At the scalar-relativistic r2SCAN level, a neutral Ne atom interacting with a neutral Ba atom in vacuum (lowest unrestricted SCF solution located) shows a net number of unpaired spins at a separation of 3.25 Å of 0.00 and a net number of unpaired spins at a separation of 3.5 Å of 0.00.